Calculated properties

gaseous In(allyl)Me⁺ (singlet, cation of: (allyl)(methyl)indium) was studied in ωB97X-D3(BJ), where its ZPE correction equals 2.895 eV. Within PBEsol on HSE06 geometries, the H<sub>i</sub>–N<sub>O</sub> center in anatase (TiO<sub>2</sub>) (charge +1, spin 1/2, about Cs symmetry, nucleus: Ti with 5 O at 1.87 to 1.99 Å and 1 N at 2.07 Å, 2.07 Å from the atom with the most spin, mean of 2 alike) (remark: this charge is never the stable one) is found to have a ⁴⁷Ti Fermi contact term a<sub>iso</sub> of 1.83 MHz, an anisotropic HFCC b(⁴⁷Ti) in A∥ = A<sub>iso</sub> + 2b of 0.18 MHz, a ⁴⁷Ti quadrupolar coupling constant of -19.6 MHz and a Voronoi atomic spin population ρ of -0.020 electrons. The reaction Zr* + 4 F* + HI(g) → Zr vacancy + ZrF3I(g) + HF(g) at a top Zr atom (originally bonded to already come out onto the surface, 6.4 Å from its site, and has 6 F) on F-terminated m-ZrO<sub>2</sub>(-111) (18.0 F nm⁻²) (rebuilt surface geometry, in-plane cell area 1.33 nm²) was studied in HSE06-D3(BJ)//r²SCAN+rVV10 (remark: r2SCAN+rVV10 missed its lab check on which materials etch; the surface has many rebuilt forms, and lower ones may exist; the surface is metastable, as it has a lower form), where its ΔE<sub>overall</sub> per atom removed equals 2.69 eV. Within HSE06 (relaxed in HSE06), an interstitial O2 molecule in amorphous In-Ga-Zn oxide (In:Ga:Zn = 1:4:1) (at a site beside a void where it rests at charge 0 as a triplet O2 molecule, with O bonded to no metal, and O bonded to no metal) (remark: a learned potential made the glass; not checked against measurements, and a related check on crystals missed; one site in one model) is found to have an effective correlation energy U of 0.30 eV. Within r²SCAN+rVV10, the reaction Si2H6(g) → Si2H5* + H* (dissociative adsorption) at the two atoms of one dimer (bare Si and bare Si) on clean Si<sub>0.5</sub>Ge<sub>0.5</sub>(001)-(2×1) surface (2.46 nm² supercell) (remark: one random arrangement of the alloy) is found to have a zero-point energy correction to the activation energy from the adsorbed state of -0.01 eV, a ZPE correction to the transition state energy, referenced to the separated reactants of 0.01 eV, a change in zero-point energy on adsorption, before reaction of 0.02 eV and a ZPE correction to the reaction energy, separated reactants → product of 0.04 eV. Tricarbonyl(trimethylenemethane)ruthenium adsorbed on a full inhibitor layer of pivalic acid (bound by tBuCOOH + NH2* → C5H9O2* + NH3; 3.4 per nm²) on amorphous Si3N4 with 4.3 NH2 and 4.3 NH per nm² (1.16 nm² cell) was studied in r²SCAN+rVV10 (remark: one patch of a glass that a learned potential made; the slab has a lower form), where its net Bader charge of the adsorbed molecule equals -0.01 e. Within ωB97M-V//ωB97X-D3(BJ), the gas-phase dissociative electron attachment e⁻ + GaMeCl2 → GaCl2⁻ + CH3 (remark: not checked against measurements) is found to have a 0 K thermochemical threshold energy of 0.10 eV. the gas-phase ion-pair formation e⁻ + CuCp(SMe2) → Cu(SMe2)⁺ + Cp⁻ + e⁻ was studied in r²SCAN-D4//ωB97X-D3(BJ) (remark: not checked against measurements), where its 0 K thermochemical threshold energy equals 7.55 eV.